r2SCAN+rVV10 run on hydroxylated monoclinic ZrO2(-111) with 4.5 bridging OH nm⁻², reaction O-H* + Ru(tmm)(CO)3 → O-Ru(CO)3(tmm·H)* (Ru(tmm)(CO)3 = tricarbonyl(trimethylenemethane)ruthenium) at a full inhibitor layer of butylphosphonic acid (bound by BuPO3H2 + OH* → PC4H10O3* + H2O; 4.5 per nm²), 1.33 nm² cell (remark: not checked against measurements; a structure isn't fully relaxed; from a constrained structure, not a true saddle; other bonds change too; the reference layer relaxed to a lower form) finished: transition-state level, with the zero of energy at the separated reactants = 6.62 eV, activation barrier relative to the adsorbed state = 7.23 eV, shift of the transition-state energy by the inhibitor, inhibited less uninhibited surface, each at its best site = 6.40 eV